formula & symmetry & system & theory & volume [Å³/atom] \\
\hline
orthorhombic ZrSi₂C₃ & Imm2, no. 44 & -3.6% isotropic strain within the (100) plane & HSE06 hybrid DFT & 11.4 \\
orthorhombic Cu₂V₂Ti₃Ta & Pmm2, no. 25 & - & r2SCAN+D3(BJ) & 14.3 \\